Computed values

* ordered HfTa₀.₅Nb₀.₅C₂ (space group P4/mmm): optB88-vdW mean atomic volume 11.7 Å3/atom
* TaMo (space group Pm3̄m): PBEsol mean atomic volume 16.3 Å3/atom